Simulation summary

Ti2Pd2GeSi (space group R3m); SevenNet-l3i5 (machine-learned potential); formation energy per atom: -0.63 eV atom⁻¹
BaAu3Si (space group R3m); PET-MAD-S 1.6 (machine-learned potential); volume per atom: 23.5 Å³ per atom